Calculated properties

formula	case	functional	remark	Ni 2p3/2 BE (vs. EF, one-point calibration to experiment) [eV]
clean (010) face of orthorhombic NiSi (Pnma, shortest axis b)	surface Ni atom (bonded to 5 Si, and to F of the adsorbate; 0.3 Å above the adsorbate-free surface's top heavy atom) beside intact adsorbed TaF5, areal coverage of 0.89 per square nanometer	RPBE ΔSCF on r²SCAN+rVV10 geometries	its lab check passed, but had no case like this; the thin slab distorts; the surface is metastable, as it has a lower form; partly dissociated, with a bond stretched by over 18%; its calibration, in a metal, may not carry over; at best metastable, as a reacted form is lower	852.69